{"compound": "the aqueous oxidation of the Si-Si bond of SiH(OSiH3)(SiH3)-SiH3 (a cluster model of silicon's native oxide) by H2O2 with F⁻", "system": "3 further explicit waters, etchant at 1 mol/L, its parts already together, multistep oxidation", "method": "ωB97M-V/SMD//B3LYP-D4", "remark": "this method missed its lab check", "gas-phase electronic part of the Gibbs energy barrier at 25 °C [kJ/mol]": -49.4, "continuum solvation part of the Gibbs energy barrier at 25 °C [kJ/mol]": 78.7, "zero-point part of the Gibbs energy barrier at 25 °C [kJ/mol]": -5.2, "thermal enthalpy part of the Gibbs energy barrier at 25 °C [kJ/mol]": 1.2, "entropic (-TΔS) part of the Gibbs energy barrier at 25 °C [kJ/mol]": 51.5}
{"compound": "gas-phase dissociative ionization e⁻ + CrO2(NEtMe)2 → CrO(NEtMe)2⁺ + O + 2 e⁻", "method": "ωB97M-V//ωB97X-D3(BJ)", "remark": "not checked against measurements; the double hybrid and the other functionals disagree; spin-contaminated", "thermochemical threshold energy at 0 K [eV]": 11.62}